Calculations on Ti substituting for Nb (Ti_Nb) (site 3 of 5) in TaNb₁₂Sb₃ in Pmmm (doped with 8.33% titanium) with r²SCAN yield an a-axis length of 5.272 angstrom, a unit-cell parameter b of 5.286 angstrom, a lattice parameter c of 10.54 angstrom, a ⟨dNN⟩ (dopant site, 14-fold coordination) of 3.060 angstrom and an atomic volume change ΔΩ/Ω0 of -0.365 %.
With r²SCAN, we obtain for CaYAgAl in F4̄3m an a-axis length of 7.322 angstrom, a crystallographic density Dx of 4.464 g/cm³, a ⟨dNN⟩ of 3.171 angstrom and a minimum nearest-neighbour distance of 3.171 angstrom.
Calculations on Be₂HgZnTe₄ in P3m1 with r²SCAN yield an a-axis length of 4.212 angstrom and a lattice parameter c of 14.13 angstrom.
With r²SCAN, we obtain for NbRh₂Al in P4/mmm an a-axis length of 2.888 angstrom, a lattice parameter c of 6.925 angstrom, a crystallographic density Dx of 9.367 g/cm³, a ⟨dNN⟩ of 2.623 angstrom and a minimum nearest-neighbour distance of 2.566 angstrom.
With PBEsol, we obtain for Sn₂Ge₃SSe₄ in Cm an a-axis length of 6.923 angstrom, a unit-cell parameter b of 3.999 angstrom and a lattice parameter c of 16.84 angstrom.
Calculations on In substituting for Mg (In_Mg) in Mg₂Pt₉Ag in P4/mmm (1 out of 8) with r²SCAN yield an a-axis length of 3.946 angstrom, a lattice parameter c of 11.87 angstrom, a ⟨dNN⟩ (dopant site, 12-fold coordination) of 2.809 angstrom and an atomic volume change ΔΩ/Ω0 of 0.573 %.
Calculations on Na₂ZnFeF₆ in Amm2 with PBEsol yield an a-axis length of 14.90 angstrom, a unit-cell parameter b of 3.012 angstrom, a lattice parameter c of 10.24 angstrom, a crystallographic density Dx of 4.066 g/cm³, a ⟨dNN⟩ of 2.096 angstrom and an average distance d_avg from Fe to the 6 nearest atoms of 2.068 angstrom.
With r²SCAN, we obtain for CrPd₁₂Sn₃ in P4/mmm an a-axis length of 3.991 angstrom and a lattice parameter c of 15.78 angstrom.